Simulation summary

According to r2SCAN with the gap of HSE06, with independent particles, SrSnO3 (Cmcm) has a largest principal static electronic refractive index n(0) of 1.95 and a Wemple–DiDomenico oscillator energy of 9.9 eV.

According to r2SCAN with the gap of G₀W₀@r2SCAN, with independent particles, calcite-type aluminium orthoborate (R-3c, rhombohedral) (gap: G0W0) has a largest principal static electronic refractive index n(0) of 1.68 and a Wemple–DiDomenico oscillator energy of 16.7 eV.

At the r2SCAN with the gap of G₀W₀@r2SCAN, with independent particles level, BIBO (Pca2<sub>1</sub>, orthorhombic) (gap: G0W0) shows a largest principal static electronic refractive index n(0) of 1.97 and a Wemple–DiDomenico oscillator energy of 10.7 eV.

At the r2SCAN with the gap of HSE06, with independent particles level, LiAlP<sub>2</sub>S<sub>6</sub> (P-31c, trigonal) shows a largest principal static electronic refractive index n(0) of 2.55 and a Wemple–DiDomenico oscillator energy of 6.6 eV.

At the r2SCAN+rVV10 with the gap of HSE06, with independent particles level, eulytite (bismuth orthosilicate) shows a largest principal static electronic refractive index n(0) of 1.98 and a Wemple–DiDomenico oscillator energy of 9.1 eV.

At the r2SCAN with the gap of HSE06, with independent particles level, LiScTi<sub>2</sub>O<sub>6</sub> (Pmc2<sub>1</sub>, orthorhombic) shows a largest principal static electronic refractive index n(0) of 2.24 and a Wemple–DiDomenico oscillator energy of 7.9 eV.

According to r2SCAN with the gap of HSE06, with independent particles, ordered Ga<sub>0.5</sub>Al<sub>0.5</sub>BO<sub>3</sub> (C2/c, monoclinic) has a largest principal static electronic refractive index n(0) of 1.78 and a Wemple–DiDomenico oscillator energy of 14.7 eV.

According to r2SCAN with the gap of HSE06, with independent particles, ordered Mg<sub>0.5</sub>Cd<sub>0.5</sub>S (R3m, rhombohedral) has a largest principal static electronic refractive index n(0) of 2.41 and a Wemple–DiDomenico oscillator energy of 6.2 eV.

According to r2SCAN with the gap of HSE06, with independent particles, ordered Hf<sub>0.5</sub>Zr<sub>0.5</sub>O<sub>2</sub> (Pc, monoclinic) has a largest principal static electronic refractive index n(0) of 2.15 and a Wemple–DiDomenico oscillator energy of 10.1 eV.

According to r2SCAN with the gap of HSE06, with independent particles, CaLu<sub>2</sub>Mg<sub>2</sub>Ti<sub>3</sub>O<sub>12</sub> (I4<sub>1</sub>/acd, tetragonal) has a largest principal static electronic refractive index n(0) of 1.96 and a Wemple–DiDomenico oscillator energy of 9.8 eV.

According to r2SCAN with the gap of HSE06, with independent particles, ThSeS (F-43m, cubic) has a largest principal static electronic refractive index n(0) of 2.80 and a Wemple–DiDomenico oscillator energy of 5.3 eV.

According to r2SCAN with the gap of HSE06, with independent particles, behierite (tantalum orthoborate) has a largest principal static electronic refractive index n(0) of 2.13 and a Wemple–DiDomenico oscillator energy of 10.3 eV.

According to r2SCAN+rVV10 with the gap of HSE06, with independent particles, B<sub>6</sub>As<sub>2</sub>P (Fddd, orthorhombic) has a largest principal static electronic refractive index n(0) of 3.28 and a Wemple–DiDomenico oscillator energy of 4.0 eV.

At the r2SCAN with the gap of HSE06, with independent particles level, Be<sub>5</sub>Ge<sub>2</sub>N<sub>6</sub> (C222, orthorhombic) shows a largest principal static electronic refractive index n(0) of 2.13 and a Wemple–DiDomenico oscillator energy of 10.2 eV.

According to r2SCAN+rVV10 with the gap of HSE06, with independent particles, dilithium acetylide (Immm, orthorhombic) has a largest principal static electronic refractive index n(0) of 2.04 and a Wemple–DiDomenico oscillator energy of 7.4 eV.

According to r2SCAN with the gap of G₀W₀@r2SCAN, with independent particles, lanthanum metaborate (R3, rhombohedral) (gap: G0W0) has a largest principal static electronic refractive index n(0) of 1.75 and a Wemple–DiDomenico oscillator energy of 16.0 eV.

According to r2SCAN with the gap of HSE06, with independent particles, tungsten(IV) sulfide (P6<sub>3</sub>/mmc, hexagonal) has a largest principal static electronic refractive index n(0) of 3.57 and a Wemple–DiDomenico oscillator energy of 4.4 eV.

At the r2SCAN with the gap of HSE06, with independent particles level, MgBe<sub>5</sub>N<sub>4</sub> (P6<sub>3</sub>mc, hexagonal) shows a largest principal static electronic refractive index n(0) of 2.12 and a Wemple–DiDomenico oscillator energy of 10.1 eV.

According to r2SCAN with the gap of HSE06, with independent particles, rubidium tetracyanoborate (I4<sub>1</sub>/a, tetragonal) has a largest principal static electronic refractive index n(0) of 1.55 and a Wemple–DiDomenico oscillator energy of 11.3 eV.

According to r2SCAN with the gap of HSE06, with independent particles, Zn<sub>3</sub>BeSi<sub>4</sub>N<sub>8</sub> (P2<sub>1</sub>, monoclinic) has a largest principal static electronic refractive index n(0) of 2.09 and a Wemple–DiDomenico oscillator energy of 10.3 eV.

At the r2SCAN with the gap of HSE06, with independent particles level, Hf4TiSn3O16 (P1) shows a largest principal static electronic refractive index n(0) of 2.06 and a Wemple–DiDomenico oscillator energy of 9.6 eV.

At the r2SCAN with the gap of HSE06, with independent particles level, Be<sub>2</sub>Ga<sub>4</sub>Sn<sub>2</sub>SiO<sub>14</sub> (P2<sub>1</sub>, monoclinic) shows a largest principal static electronic refractive index n(0) of 1.84 and a Wemple–DiDomenico oscillator energy of 11.4 eV.

At the r2SCAN+rVV10 with the gap of HSE06, with independent particles level, Bi<sub>2</sub>SbAsO<sub>8</sub> (P-1, triclinic) shows a largest principal static electronic refractive index n(0) of 2.25 and a Wemple–DiDomenico oscillator energy of 8.4 eV.

According to r2SCAN with the gap of HSE06, with independent particles, LuScAl2O6 (Pmc21) has a largest principal static electronic refractive index n(0) of 1.93 and a Wemple–DiDomenico oscillator energy of 11.7 eV.

According to r2SCAN+rVV10 with the gap of HSE06, with independent particles, Be<sub>2</sub>SiC<sub>2</sub> (Ibca, orthorhombic) has a largest principal static electronic refractive index n(0) of 2.59 and a Wemple–DiDomenico oscillator energy of 7.8 eV.

According to r2SCAN with the gap of HSE06, with independent particles, thorium(IV) silicate (I4<sub>1</sub>/a, tetragonal) has a largest principal static electronic refractive index n(0) of 1.89 and a Wemple–DiDomenico oscillator energy of 11.9 eV.

According to r2SCAN with the gap of HSE06, with independent particles, MgHfTeO<sub>6</sub> (P4<sub>2</sub>nm, tetragonal) has a largest principal static electronic refractive index n(0) of 1.96 and a Wemple–DiDomenico oscillator energy of 10.4 eV.

According to r2SCAN with the gap of HSE06, with independent particles, zirconium disulphide (P-3m1, trigonal) (gap: HSE06) has a largest principal static electronic refractive index n(0) of 3.07 and a Wemple–DiDomenico oscillator energy of 4.2 eV.

At the r2SCAN with the gap of HSE06, with independent particles level, LiScP<sub>2</sub>S<sub>6</sub> (P-31c, trigonal) shows a largest principal static electronic refractive index n(0) of 2.52 and a Wemple–DiDomenico oscillator energy of 6.2 eV.

At the r2SCAN with the gap of HSE06, with independent particles level, Sr2AlTa3O11 (R-3c) shows a largest principal static electronic refractive index n(0) of 2.12 and a Wemple–DiDomenico oscillator energy of 8.9 eV.

At the r2SCAN with the gap of HSE06, with independent particles level, SrCa3Cl8 (Pm-3m) shows a largest principal static electronic refractive index n(0) of 1.72 and a Wemple–DiDomenico oscillator energy of 10.8 eV.

According to r2SCAN with the gap of G₀W₀@r2SCAN, with independent particles, BaLaScTiO<sub>6</sub> (R3, rhombohedral) (gap: G0W0) has a largest principal static electronic refractive index n(0) of 2.12 and a Wemple–DiDomenico oscillator energy of 9.1 eV.